DFT results

Task: estimate the r2SCANh result for monoclinic Sr2Sc2Ag2TeSe5 (space group Cm) (remark: doubtful: it includes the strain energy of another functional's geometry).
Answer: mixing enthalpy with respect to Cmcm SrScAgTe3 and Cmcm SrScAgSe3 -3.540 meV/atom

Q: What does r2SCANh give for orthorhombic Sr2Sc2Ag2Te3Se3 (space group Amm2) (remark: doubtful: it includes the strain energy of another functional's geometry)?
A: The mixing enthalpy with respect to Cmcm SrScAgTe3 and Cmcm SrScAgSe3 is 17.01 meV/atom.